Simulation summary

With DFT-PBEsol, we obtain for a (001)-oriented slab of TiCu (t ≈ 12 Å, outermost Ti atoms replaced with Ni) a computed bandgap energy of 0.00 eV.
With DFT-PBEsol, we obtain for tetragonal Y2GeMoS8 [No. 119] an average volume per atom of 24.2 A^3/atom.
Calculations on a 2D slab of trigonal Hf3SeS5 [No. 157] (thickness of 2 layers) with PBE+D3(BJ) yield a ⟨dNN⟩ of 2.556 Å, a thickness d from the bottommost to the topmost atom of 8.966 Å and an average layer-to-layer distance of 5.873 Å.
With revPBE, we obtain for triclinic ordered Ga0.25Sc0.5In0.25N [No. 1] (remark: doubtful: it includes the strain energy of another functional's geometry) a formation enthalpy of -0.74 eV per atom.
Calculations on orthorhombic Sc2NbVAl4Sb4 [No. 21] with PET-OMat-S (machine-learned potential) yield a bulk modulus B0 of 83 GPa.
Calculations on a neutral O interstitial in Ti3WSi8 [C2] (36-atom cell, from the pure elements) with DFT-PBE (remark: doubtful: it includes the strain energy of another functional's geometry) yield a formation energy of -0.27 eV.
With DFT-PBEsol, we obtain for the neutral Nb vacancy in A15 niobium-germanium (calculated in a cell of 32 atoms) an average displacement of first-nearest-neighbor atoms away from the defect site of 0.003 Å and a maximum change in position of a host atom of 0.197 Å.
With DFT-PBEsol, we obtain for the (100) surface plane of orthorhombic ordered Ba1.5Sr0.5Bi [No. 71] (5.3 Å thick film) a valence band maximum below the vacuum level of 0.92 eV.
Calculations on a 2D slab of trigonal ScAgP2S6 [No. 163] (thickness of 2 layers) with PBE+D3(BJ) yield a cleavage energy of 0.34 J m⁻².
With DFT-PBEsol, we obtain for the (11-20) surface plane of rhombohedral ordered In0.4Ga0.2Al0.4As [No. 160] (6.2 Å thick film) an electron affinity χ of 4.83 eV.
Calculations on the neutral Ti vacancy in rhombohedral barium titanate [No. 160] (calculated in a cell of 35 atoms) with DFT-PBEsol (remark: doubtful) yield a total spin magnetic moment of the cell of 4 μB.
Calculations on a neutral Te-on-In antisite in HgInAlTe4 [I-4] (35-atom cell, from the pure elements) with PBE+D3(BJ) yield a formation energy of 2.26 eV.
Calculations on the (100) surface of Sc4AlN5 [C2/m] (18.0 Å film) with DFT-r2SCAN yield a specific surface energy of 3.73 J m⁻².
With DFT-PBE, we obtain for orthorhombic ZnSn2O5 [No. 63] an average volume per atom of 13.6 A^3/atom.
With DFT-r2SCAN, we obtain for the neutral Sc vacancy (site 3 of 3) in orthorhombic Sc5InN6 [No. 65] (24-atom cell, μi = μi(pure element)) (remark: doubtful: it includes the strain energy of another functional's geometry) a formation energy of 9.94 eV.
Calculations on the neutral Ge vacancy in tetragonal LaCu2Ge2 [No. 139] (calculated in a cell of 25 atoms) with DFT-PBE yield a density of states N(E) averaged over approximately EF ± 0.4 eV of 0.374 states/eV per atom.
Calculations on triclinic Li2CuMoWO8 [No. 1] with PW91 yield a largest local magnetic moment (spin contribution) of 0.564 μB.
Calculations on the (11-20) surface of MgGeN2 [P3m1] (6.4 Å film) with RPBE yield an electron affinity χ of 3.56 eV.
With DFT-PBEsol, we obtain for monoclinic HfWO4 [No. 7] (remark: doubtful: it includes the strain energy of another functional's geometry) an alloy formation enthalpy from the P21/c parent compounds HfO2 and WO2 of 67.02 meV/atom.
With HSE06@PBE, we obtain for trigonal Cd3S2Se [No. 156] a computed widest DOS gap near the Fermi level EF of 1.457 eV and a computed energy gap between occupied and unoccupied states of 1.457 eV.
With PBE+D3(BJ), we obtain for a 2D slab of hexagonal MoSSe [No. 186] (1-layer slab) (remark: doubtful) a valence band maximum below the vacuum level of 5.24 eV.
With DFT (LDA), we obtain for the neutral S vacancy (next to 1 Cd and 3 Zn) in rhombohedral ordered Cd0.5Zn0.5S [No. 160] (28-atom cell, μi = μi(pure element)) a formation energy of 3.79 eV.
With DFT-PBEsol, we obtain for Se on the Sb site in hexagonal KHgSb [No. 194] (with 12.5% selenium) (remark: doubtful) a unit-cell parameter c of 9.882 Å.
Calculations on the (100) surface plane of orthorhombic KCuS2 [No. 63] (13.5 Å thick film) with DFT-PBEsol yield a valence band maximum below the vacuum level of 4.71 eV.
Calculations on the (11-20) surface plane of trigonal B3AlN4 [No. 156] (5.4 Å thick film) with DFT-PBEsol yield a specific surface energy of 0.58 J m⁻².
Calculations on the (001) surface plane of orthorhombic ordered Si0.5Ge0.5 [No. 51] (5.6 Å thick hydrogen-passivated film) with DFT-PBE yield an electron affinity χ of 3.38 eV.
Calculations on Al substituting for Si (10-fold site) in PtNi3Ge2Si2 [P4mm] (under -1% of biaxial strain in the (001) plane, 12.5% Al) with DFT-PBE yield a density of states N(E) averaged over approximately EF ± 0.4 eV of 0.279 states/eV per atom.
With HSE06@PBE, we obtain for the (001) surface plane of beta-platinum(II) iodide (13.4 Å thick film) an electron affinity χ of 5.16 eV.
With HSE06@PBE, we obtain for the (010) surface plane of monoclinic AlB3N2P2 [No. 8] (4.6 Å thick film) a computed bandgap energy of 1.31 eV.
With DFT-PBE, we obtain for the (001) surface of TaNb2CN2 [Immm] (9.5 Å film) a ⟨dNN⟩ of 2.131 Å, a distance between the top and bottom atomic planes of the slab of 7.718 Å and a shortest interatomic distance of 2.066 Å.
With DFT-PBEsol, we obtain for the (001) surface plane of cubic MnGa [No. 198] (7.1 Å thick film) a density of states N(E) averaged over approximately EF ± 0.2 eV of 0.722 states/eV per atom, a spin polarization around the Fermi energy of -43.18 % and a largest local magnetic moment (spin contribution) of 3.182 μB.
With DFT-PBE, we obtain for Al on the Si site in monoclinic LuScSi2O7 [No. 5] (1 of 8 replaced) a total spin magnetic moment of the cell of 0.981 μB and a largest local magnetic moment (spin contribution) of 0.350 μB.